First-principles data

A surface Hf atom (bonded to 6 O, and to N of the adsorbate; 1.0 Å below the adsorbate-free surface's top heavy atom; one of 2 alike) beside intact adsorbed SiH(NMe2)3 on bare (1̄11) surface of monoclinic HfO₂ (adsorbate coverage of 0.76 per nm²) was studied in r²SCAN+rVV10, where its Hf-O bond length (min) equals 2.08 Å, its largest bond length d(Hf–O) equals 2.25 Å and its bond length between surface Hf and adsorbate N equals 2.42 Å.